Computed values

[Stillinger-Weber (force field)] ordered Cd0.6Hg0.4S0.4Te0.6 (space group R3m) (remark: without LO-TO splitting): maximum zone-center phonon frequency (no LO-TO splitting) = 342 cm⁻¹
[PBEsol] Ni6Pd (space group R-3m) (remark: without LO-TO splitting): maximum zone-center phonon frequency (no LO-TO splitting) = 304 cm⁻¹
[PBEsol] Nb6Ta (space group I4/mmm) (remark: without LO-TO splitting): maximum zone-center phonon frequency (no LO-TO splitting) = 220 cm⁻¹
[PET-OMat-S (machine-learned potential)] ordered CaAuP0.5Sb0.5 (space group P3m1) (remark: without LO-TO splitting): maximum zone-center phonon frequency (no LO-TO splitting) = 200 cm⁻¹
[PBEsol] ordered Mg0.4Cd0.6Se0.6Te0.4 (space group R3m) (remark: without LO-TO splitting): maximum zone-center phonon frequency (no LO-TO splitting) = 309 cm⁻¹
[MACE-MPA-0 (machine-learned potential)] Ir2CoNi (space group I-4m2) (remark: without LO-TO splitting): maximum zone-center phonon frequency (no LO-TO splitting) = 200 cm⁻¹
[MACE-MPA-0 (machine-learned potential)] Al5Ni2CoRu2 (space group P4mm) (remark: without LO-TO splitting): maximum zone-center phonon frequency (no LO-TO splitting) = 360 cm⁻¹
[PBEsol] Ag3AuLa3 (space group Imm2) (remark: without LO-TO splitting): maximum zone-center phonon frequency (no LO-TO splitting) = 156 cm⁻¹
[PBEsol] SnRu2Mg2 (space group P4/mbm) (remark: without LO-TO splitting): maximum zone-center phonon frequency (no LO-TO splitting) = 271 cm⁻¹
[rVV10] HfZrSSe3 (space group Cm) (remark: without LO-TO splitting): maximum zone-center phonon frequency (no LO-TO splitting) = 284 cm⁻¹
[PBEsol] InCa4Sb (space group P4/mmm) (remark: without LO-TO splitting): maximum zone-center phonon frequency (no LO-TO splitting) = 193 cm⁻¹
[PBEsol] CuRuMo2 (space group P4mm) (remark: without LO-TO splitting): maximum zone-center phonon frequency (no LO-TO splitting) = 231 cm⁻¹
[PBEsol] In3Pt2RhLa3 (space group P-62m) (remark: without LO-TO splitting): maximum zone-center phonon frequency (no LO-TO splitting) = 175 cm⁻¹
[MACE-MPA-0 (machine-learned potential)] ZnHf2N (space group R-3m) (remark: without LO-TO splitting): maximum zone-center phonon frequency (no LO-TO splitting) = 324 cm⁻¹
[SevenNet-0 (machine-learned potential)] Ta4Al2CN (space group P-3m1) (remark: without LO-TO splitting): maximum zone-center phonon frequency (no LO-TO splitting) = 592 cm⁻¹
[PBEsol] Ru3Pt2Ni (space group P3m1) (remark: without LO-TO splitting): maximum zone-center phonon frequency (no LO-TO splitting) = 288 cm⁻¹